Simulation summary

Compound	Space group	Functional	Remark	DOS near EF (about ±0.4 eV) [states/eV per atom]
La2Fe2CoPtB4	C222	r2SCAN	doubtful: the average over energy may be far from the value at the Fermi level itself, and can even change the other way	0.432